1. amorphous InGaZnO4, Zn atom (bonded to 3 O and 1 H; to 4 O without the defect; 1.72 Å from the defect) at an O vacancy holding one H (charge +1; as H on metal; the missing O was bonded to 2 Ga and 2 Zn; nearest metals Zn at 1.7 Å, Ga at 1.7 Å, Ga at 2.3 Å, Zn at 2.6 Å and Zn at 3.6 Å): HSE06 on r2SCAN geometries (remark: such values missed their lab check; a learned potential made the glass) ⁶⁷Zn NQCC (C_Q) 30.3 MHz
2. the reaction Ir(EtCp)(chd)(g) + 13 NH3(g) → Ir(s) + 13 HCN(g) + 43/2 H2(g), chd: 1,3-cyclohexadiene: ωB97M(2) with measured sublimation enthalpies (remark: the same calculation in ωB97M-V missed its lab check) ΔH_298K for the reaction 23.37 eV
3. F⁻ formation from gaseous CFClI by electron-induced ion-pair dissociation, leaving CClI⁺: CCSD(T)//ωB97X-D3(BJ) (remark: not checked against measurements) 0 K thermochemical threshold energy 9.42 eV
4. gas-phase dissociation CoCp(CO)(N2)⁻ → CoCp(CO)⁻ + N2: ωB97M-V//ωB97X-D3(BJ) (remark: not checked against measurements; the double hybrid and the other functionals disagree; spin-contaminated; the ion is at best metastable) dissociation energy at 0 K -0.12 eV
5. isolated neutral Ne–Sb atom pair, lowest-energy state found, with respect to the isolated atoms: scalar-relativistic CCSD(T) (remark: not checked against measurements) energy relative to the separated atoms at R = 3 Å 0.123 eV, energy relative to the separated atoms at R = 3.25 Å 0.051 eV
6. H-terminated Si(001)-(2×1), band of the wag of GeH2 bonded to two Si (mixed with the twist of GeH2 bonded to two Si; 2 modes per cell) at the reacting site before the step H* + H* → H2(g) (with one atom from each of two neighbouring top atoms that aren't dimerised (GeH-H and GeH-H); each site atom also has an outer H), 2.4 nm² per periodic cell: r2SCAN+rVV10 (remark: not checked against measurements; this method's intensities are noisy on Si and Ge, and weak ones by twofold or more) out-of-plane IR intensity per cell 0.0 km/mol
7. amorphous InZnO_x (In/Zn = 1/1), O atom (bonded to 3 In and 1 Zn; 2.62 Å from the defect) at interstitial H (charge -1; as H on metal; nearest metals In at 1.8 Å, Zn at 1.9 Å, In at 2.5 Å, In at 2.8 Å and Zn at 2.8 Å): r²SCAN (remark: not checked against measurements; a learned potential made the glass; usually not the lowest form at this charge; without the cell's charged background, about 0.2 eV higher per unit of positive charge; with the core hole its sign may differ) initial-state O 1s core-level binding energy shift relative to the O average in the defect-free film 0.14 eV, O 1s BE shift (initial state only, same atom, defective minus pristine) -0.17 eV
8. clean Si0.75Ge0.25(001)-(2×1) strained to Si (−1.0%), reaction Si2H6(g) → Si2H5* + H* (dissociative adsorption) at the two atoms of one dimer (bare Si and bare Si), in-plane supercell area 2.36 nm²: r2SCAN+rVV10 (remark: this method missed its lab check on barriers; one random arrangement of the alloy) activation barrier relative to the adsorbed state 0.18 eV, apparent barrier referenced to separated reactants -0.42 eV, ΔE‡_rev 2.05 eV, overall energy barrier (largest rise from any state to a later one) 0.18 eV
9. Zn-for-In substitution in a freestanding monolayer of InSe: HSE (remark: not checked against measurements) formation energy when neutral (from hcp Zn and solid In) 0.84 eV
10. carbon-doped oxide (SiCOH) with one CH3 per Si (amorphous Si22C22O33H66 model), one Xe atom, closest guest–host pair Xe···H at 2.90 Å, in one cell's bottleneck centred 0.87 Å from the nearest atom of the glass without the guest: r2SCAN+rVV10 (remark: the glass is a bond-switching model; a lower path may be missing) hopping distance for the barrier crossing 5.1 Å, largest shift in position of a glass atom from before to after the hop 3.8 Å, hopping barrier for that one jump from its shallower minimum, using coarser settings 0.22 eV, activation energy for that single hop out of the deeper well (coarser computational settings) 0.57 eV
11. intermediate in the aqueous cleavage of the Ge-O bond of GeH2(GeH3)-OH (a cluster model of germanium) by HF2⁻, 3 further explicit waters, etchant at 1 mol/L, associative path; at this point: adduct: B3LYP-D4/C-PCM Ge–O distance to the leaving group 2.399 Å, new Ge–F bond length 1.885 Å, angle subtended at the central atom by the added group and the leaving group 175 degrees
12. F/InP(110) with 1.4 F atoms nm⁻² adsorbed on the originally clean surface, reaction HF(g) → F(surface) + 1/2 H2(g), 1.47 nm² slab cell: rev-vdW-DF2//r2SCAN+rVV10 (remark: r2SCAN+rVV10 missed its lab check on metals) coverage-averaged reaction energy, 0 → this coverage -0.28 eV